First-principles data

Q: What does r2SCAN with HSE06 band edges give for a Sn substitutional on Sb (Sn_Sb) in stibiocolumbite (NbSbO₄) (remark: further charges may be stable)?
A: The transition level ε(+/-) measured from the VBM is 1.46 eV and the transition level ε(+/-) measured down from the CBM is 2.27 eV.

Q: What does DFT-r2SCAN give for electron self-trapping in ilmenite-type SnZnO₃ [No. 148] (remark: no self-trapped carrier was found)?
A: The polaron stabilization energy is 0.00 eV.

Q: What does r2SCAN+rVV10 with HSE06 band edges give for a La substitutional on Ba (La_Ba) in Sn₈Ba₁₃Si₆As₂₂ [No. 121] (Wyckoff position 16j (0.13, 0.37, 0.58)) (remark: further charges may be stable)?
A: The transition level ε(+/-) measured from the VBM is 1.03 eV and the transition level ε(+/-) measured down from the CBM is 0.14 eV.

Q: What does r2SCAN with HSE06 band edges give for interstitial H (Hᵢ) in cubic BaF₂ [No. 225]?
A: The transition level ε(+/-) measured from the VBM is 5.61 eV and the transition level ε(+/-) measured down from the CBM is 3.16 eV.

Task: estimate the DFT-r2SCAN result for scheelite-type VYO₄.
Answer: distance between the nearest vanadium and oxygen atoms 1.72 Å and distance between the nearest yttrium and oxygen atoms 2.35 Å

Task: estimate the DFT-r2SCAN result for the (001) PdHoAs surface [No. 62] (Pd-terminated, with As beneath).
Answer: surface energy γ 1.32 J/m2

Q: What does r2SCAN with HSE06 band edges give for a Ga vacancy (V_Ga) in GaScSr₂S₅ [No. 36]?
A: The transition level ε(3+/2+) measured from the VBM is 0.23 eV, the transition level ε(3+/2+) measured down from the CBM is 2.71 eV, the transition level ε(2+/+) measured from the VBM is 0.36 eV, the transition level ε(2+/+) measured down from the CBM is 2.57 eV, the transition level ε(+/-) measured from the VBM is 1.25 eV and the transition level ε(+/-) measured down from the CBM is 1.68 eV.

Task: estimate the r2SCAN with HSE06 band edges result for a F substitutional on O (F_O) in GeTe₂O₆ [No. 14] (4e site, x = 0.27, y = 0.71, z = 0.59, in the growth limit that most favours the defect).
Answer: formation energy (E_F = E_g/2) 0.71 eV

Task: estimate the DFT-r2SCAN result for the (110) Pt₅Co₄ surface [No. 139] (Co-terminated, with 2 Pt beneath).
Answer: surface energy γ 1.91 J/m2

Task: estimate the DFT-r2SCAN result for the (10-11) Sn₂VNb₃C₂ surface [No. 156] (Sn-terminated, with Nb and C beneath and, on the other side, Nb-terminated, with C beneath).
Answer: avg. surface energy γ_s 1.76 J/m2 and directionally averaged mean tensile surface stress f 2.5 N/m

Q: What does r2SCAN with HSE06 band edges give for Ga on La's site in orthorhombic LaGaO3 [Pnma] (in the growth that favours it most)?
A: The formation energy (E_F = E_g/2) is 2.10 eV.

Q: What does r2SCAN with HSE06 band edges give for Sn on Si's site in α-quartz SiO2 [P3221]?
A: The PL FWHM (300 K, hole capture, initial charge -1) is 0.90 eV.

Task: estimate the DFT-HSE06 result for a Be–Ge defect pair (Be_Si–Ge_Si) in 4H-SiC [No. 186].
Answer: net spin magnetic moment m_s at defect charge -1 1 μ_B and net spin magnetic moment m_s at defect charge -2 0 μ_B

Q: What does r2SCAN+rVV10 give for the (001) C₆H₃B₃F₉K₃ surface [No. 2] (F-terminated, with F and B beneath)?
A: The surface energy γ is 0.25 J/m2.

Q: What does r2SCAN+rVV10 with HSE06 band edges give for Te on the Sb site (Te_Sb) in BiSb₇Te₁₂ [No. 12] (4i site at (0.39, 0, 0.19), under the growth conditions most favorable for the defect) (remark: further charges may be stable)?
A: The formation energy (E_F = E_g/2) is 0.67 eV.

Q: What does DFT-HSE06 give for the (101) Lu₂Ge₂O₇ surface [No. 92] (O-terminated, with O beneath, from the bulk band edges)?
A: The electron affinity χ is 2.99 eV.